PET-OMat-S (machine-learned potential) predicts that Zn7MgS6Se2 [P3m1, trigonal] (+3% biaxial strain in the (0001) plane) has an energy relative to the unstrained structure of 14.72 meV per atom and an average in-plane stress (tensile positive) of 3.523 GPa. PBEsol predicts that RbKMnF4 [I4mm] has a net magnetization of 0.71 μB/atom. PBEsol predicts that Si3C [P3m1, trigonal] has an enthalpy of formation of 0.28 eV per atom. PET-MAD-S 1.6 (machine-learned potential) predicts that Ti5HfCN5 [Cm] has a lowest zone-center optical phonon frequency (negative if imaginary) of 132.1 cm^-1. SevenNet-0 (machine-learned potential) predicts that a 2D slab of vanadium nickel telluride VNi3Te8 (+1.5% biaxial strain in its plane) has an energy relative to the unstrained structure of 1.163 meV per atom and a mean in-plane 2D stress (positive = tensile) of 0.317 N/m. SevenNet-0 (machine-learned potential) gives the strontium gold selenide SrAu2Se4 [I4_1/a, tetragonal] a lowest zone-center optical phonon frequency (negative if imaginary) of 10.25 cm^-1. r²SCAN gives Al6P3As2Sb [Cm, monoclinic] a mean bond length between the Al site and its 4 nearest neighbours of 2.451 Å. LDA predicts that the titanium molybdenum selenide TiMoSe4 [Pmma, orthorhombic] (at 2 GPa) has a density of states within about 0.4 eV of the Fermi energy of 0.614 states/eV per atom.